DFT results

## Cm(OH)2F (P21/m)
r2SCAN shifted to the HSE06 gap results
refractive index at 589 nm for light polarized at 7° to a: 1.75
index of refraction at 589 nm almost perpendicular to the ab-plane: 1.75
refractive index at 589 nm for light polarized at 3° to b: 1.76

## Ni2LaAsP (P4/nmm)
DFT-r2SCAN results
electric field gradient V_zz at La: 2.29 ×10²¹ V/m²
EFG asymmetry parameter η at the La site: 0.00
La NQCC (absolute value): 11.4 MHz
maximum lanthanum nuclear quadrupole resonance (NQR) frequency: 2.45 MHz
electric field gradient V_zz at As: -13.6 ×10²¹ V/m²
EFG asymmetry parameter η at the As site: 0.00

## InTlCs2I6 (R-3)
r2SCAN+rVV10 results
convex hull distance ΔE_hull: 28 meV/atom
cohesive energy E_c: 2.64 eV atom⁻¹
density: 4.89 g/cm3
ΔE_f with SOC: -1.089 eV atom⁻¹

## Pt2Sr13 (P-1)
DFT-r2SCAN results
incompressibility K: 14.1 GPa

## Zr2Rh2O7 (Fd-3m)
DFT-r2SCAN results
shortest Rh–O distance: 2.04 Å
shortest Zr–O distance: 2.14 Å

## cadmium tin arsenide (P-4m2)
r2SCAN+rVV10 results
G-modulus: 25.0 GPa
elastic modulus: 65.5 GPa
Poisson's ratio: 0.31
density: 5.66 g/cm3
incompressibility K: 57.9 GPa
A_U: 0.73
measured: CdSnAs2 (I-42d): Young's modulus 75 GPa; CdSnAs2 (chalcopyrite, I-42d): density 5.72 g/cm³

## Mn6O5F7 (C2)
DFT-HSE06 results
maximum magnitude of the atomic-sphere moment μ(Mn): 3.64 Bohr magnetons
maximum magnitude of the atomic-sphere moment μ(O): 0.12 Bohr magnetons

## Rh2TaSn (I4/mmm)
DFT-r2SCAN results
shortest Rh–Sn distance: 2.80 Å
shortest Rh–Ta distance: 2.80 Å

## AuNaSiH6 (P1)
r2SCAN with spin–orbit coupling results
magnitude of the valence-band spin splitting: 0.00 meV
valence-band spin-splitting coefficient α: 0.12 eV Å
spin splitting of the conduction band: 87 meV
SOC-induced spin-splitting parameter α (conduction band): 0.62 eV Å

## Ag6YGe2 (P4/mmm)
DFT-r2SCAN results
Ge 4p orbital occupancy per atom: 3.2
normalized first moment of the occupied Ge 4p projected density of states about E_F: -3.39 eV

## YNaGe2Br8 (P-1)
DFT-r2SCAN results
electronic band gap at the r2SCAN level without SOC: 3.00 eV

## Ni2Se3 (P-31c)
DFT-r2SCAN results
net spin moment: 0.06 μ_B/atom

## Ag2BaSiTeSe3 (Cm)
r2SCAN+rVV10 results
electron band mass: 0.19 m₀

## Pu2MnRb2Se6 (C2/m)
r2SCAN+rVV10 results
convex hull distance ΔE_hull: 65 meV/atom
cohesive energy E_c: 4.07 eV atom⁻¹
density: 5.71 g/cm3

## BaY2Si2S8 (Cc)
DFT-r2SCAN results
m_e*[010]: 2.4 m₀
electron effective mass in a direction tilted 10 degrees from the a axis: 5.0 m₀
electron effective mass in a direction tilted 10 degrees from the perpendicular to the ab plane: 9.5 m₀

## PtRh2W2 (C2/c)
DFT-r2SCAN results
shortest W–Rh distance: 2.65 Å
shortest W–Pt distance: 2.70 Å